Simulation summary

compound; space group; case; theory; remark; result
GaCu3Sc2; R-3m, no. 166; Li-on-Ga substitution (Li_Ga), 1 in 4; GGA-PBEsol; -; substitutional energy 1.5 eV
In2AsSb; P4/nmm, no. 129; -; SevenNet-0 (machine-learned potential); -; formation energy 0.0 eV/atom
NiCl2; P63mc; Te substituting for Cl (site 2 of 2), 1 in 16; HSE06; doubtful: it includes the strain energy of another functional's geometry; substitutional energy 2.8 eV
InTe; Fm-3m; Na substituting for In, 1 in 16; GGA-PBEsol; -; density of states within about 0.4 eV of the Fermi energy 0.408 states/eV per atom
ZnPd2Mg6; P-3m1, no. 164; Cd-on-Mg substitution (Cd_Mg) (next to 3 Mg, 3 Pd and 1 Zn), 1 in 24; r²SCAN; -; density of states within about 0.4 eV of the Fermi energy 0.283 states/eV per atom
IrB2; Pmmn; (100) surface, 7.8 Å film; WC; -; density of states within about 0.2 eV of the Fermi energy 0.236 states/eV per atom
Pb5Se4Te; I4/mmm; (110) surface, 12.4 Å film; GGA-PBEsol; -; γ_surf 0.2 J/m2
NbC2; P6_3/mmc, no. 194; -; r²SCAN; -; mean atomic volume 9 A^3/atom
AlCa2F8; C2/m, no. 12; (100) surface, 4.4 Å film; HSE06; doubtful: the average over energy may be far from the value at the Fermi level itself, and can even change the other way; density of states within about 0.2 eV of the Fermi energy 0.408 states/eV per atom
NbCs2SeCl5; I4mm, no. 107; (100) surface, 10.9 Å film; GAM; -; ionization energy 6.3 eV
Al5Mn; P-62m, no. 189; neutral Al vacancy (V_Al) (next to 10 Al and 2 Mn), 36-atom cell, Mn-rich; GGA-PBEsol; doubtful; E_form 1.3 eV
Nb2Ti2CN3; C2/m, no. 12; O-on-N substitution (O_N) (next to 3 Nb and 3 Ti), 8.33% O; r²SCAN; -; "lattice parameter a 10.20 Å; b 3.075 Å; c 5.366 Å; average distance from the impurity site to the 6 nearest atoms 2.289 Å; volume change per atom 0.298 %"
Cd4KAs3; R-3m, no. 166; S-on-As substitution (S_As) (8-fold site), 1 in 12; r²SCAN; -; "lattice parameter a 4.519 Å; c 35.92 Å; average distance from the impurity site to the 8 nearest atoms 2.959 Å; volume change per atom 0.161 %"
Ni4Pt3PdFe4Co4; C2/m, no. 12; -; BEEF-vdW; -; theoretical band gap 0.0 eV
Hg8STe7; Fmm2, no. 42; neutral interstitial Hg (Hg_i), 32-atom cell, from the pure elements; HSE06; doubtful: it includes the strain energy of another functional's geometry; E_form 1.5 eV
infinite-layer CuSrO2; -; Mg-on-Sr substitution (Mg_Sr), 1 in 8; MGGAC; -; density of states within about 0.4 eV of the Fermi energy 0.196 states/eV per atom